{"formula": "C", "sg": "Fd-3m", "case": "Ru on C's site, charge +1, spin 1/2, about D2d symmetry", "xc": "DD-PBE0 on HSE06 geometries", "sum of C atomic spin populations [electrons]": 0.24, "sum of Ru atomic spin populations [electrons]": 0.76}
{"formula": "non-crystalline InGaZnO₄", "case": "one Ar atom, lowest-energy interstitial site of one cell, centre 2.29 Å from the nearest pristine host atom, shortest contact with the host Ar···Zn 2.83 Å", "xc": "r2SCAN on r2SCAN+rVV10 geometries", "remark": "not checked against measurements; a learned potential made the glass; bonds of the glass change", "solution energy E_sol (gas-phase reference, negative = bound) [eV]": 0.83}
{"formula": "amorphous In-Ga-Zn-O (In:Ga:Zn = 2:1:2)", "case": "O atom (bonded to 2 In and 2 Ga; 2.78 Å from the defect) at interstitial H (charge -1; as H on metal; nearest metals Zn at 1.6 Å, In at 2.1 Å, In at 2.6 Å, In at 3.0 Å and In at 3.4 Å)", "xc": "HSE06 on r2SCAN geometries", "remark": "such values missed their lab check; a learned potential made the glass; usually not the lowest form at this charge", "¹⁷O quadrupole coupling C_Q (eQV_zz/h) [MHz]": 2.07}
{"formula": "Rh(111) (clean surface)", "case": "C atom (bonded to H and 2 C, and to Rh of the surface; one of 6 alike) of intact adsorbed CoCp2, areal coverage of 1.01 per square nanometer", "xc": "PBEsol ΔSCF on r2SCAN+rVV10 geometries", "remark": "not checked against measurements; partly dissociated, with a bond stretched by over 18%; includes a rearrangement of the slab", "XPS chemical shift of C 1s vs. C bonded to 4 H in CH₄(g) (adsorbate-free surface work function added) [eV]": -1.24}
{"formula": "hafnium silicate", "sg": "I4₁/amd", "case": "silicon-on-hafnium antisite complexed with aluminum at the silicon position, charge -2, spin 1/2, about C1 symmetry, nucleus: Hf with 8 O at 2.07 to 2.25 Å, 3.15 Å from the atom with the most spin", "xc": "PBEsol on HSE06 geometries", "Voronoi atomic spin population ρ [electrons]": 0.003}
{"formula": "hexagonal lanthana", "case": "vacancy on the oxygen sublattice complexed with zirconium at the lanthanum position, charge 0, spin 1/2, on the O site with 4 La at a mean 2.39 Å, about Cs symmetry, nucleus: La with 7 O at 2.36 to 2.69 Å, 5.85 Å from the atom with the most spin", "xc": "HSE", "remark": "hardly checked against measurements for such a metal; this charge is never the stable one; the orbital term is left out, and may be large; the isotropic part lacks core polarization", "A_iso(¹³⁹La) [MHz]": 8.41, "axial component T of the ¹³⁹La A-tensor (A∥ = a_iso + 2T) [MHz]": 1.22}
{"formula": "o-hafnia", "sg": "Pca2₁", "case": "vacancy on the oxygen sublattice complexed with carbon at the oxygen position, charge +3, spin 1/2, on the O site with 3 Hf at a mean 2.10 Å and the O site with 4 Hf at a mean 2.18 Å, about C1 symmetry, nucleus: Hf with 7 O at 2.03 to 2.26 Å, 4.72 Å from the atom with the most spin", "xc": "HSE", "remark": "the electron may be partly the host's own", "Voronoi atomic spin population ρ [electrons]": 0.005, "atomic d spin population ρd (PAW sphere) [electrons]": 0.004}
{"formula": "abstraction SiCl₄(g) + GeH₃(g) → SiCl₃(g) + GeH₃Cl(g)", "xc": "ωB97M-V//ωB97X-D3(BJ)", "Eckart tunnelling factor κ at 100 °C for the highest TS": 1.1, "Eckart tunnelling factor κ at 200 °C for the highest TS": 1.1, "Eckart tunnelling factor κ at 300 °C for the highest TS": 1, "Eckart tunnelling factor κ at 400 °C for the highest TS": 1}